First-principles data

Formula & Space group & Theory & Cohesive energy by diffusion Monte Carlo [eV per atom] \\
\hline
MgBa$_3$Sb$_2$O$_9$ & P6$_3$/mmc, #194 & diffusion Monte Carlo on cohesion (with LDA's fixed nodes) & 5.07 \\